Computed values

Task: estimate the r²SCAN result for mode I cleavage on (111) in cubic PbSe (space group Fm-3m, cubic) (cut between atomic planes 1.78 Å apart, with Se outermost on one side and Pb on the other).
Answer: bonds cut per unit area of the cleavage plane 18.1 per nm² and constrained (uniaxial-strain) modulus M normal to the plane 76 GPa

Q: What does r²SCAN give for mode I cleavage on (100) in orthorhombic Mo2C (space group Pbcn, orthorhombic) (ζ-Fe2N-type structure, axes a < c < b, a cut that shares one atomic plane's atoms between the two sides, with C outermost on both sides) (remark: this cut was chosen for its relaxed work, and a flat one may break fewer bonds)?
A: The bonds cut per unit area of the cleavage plane is 19.0 per nm².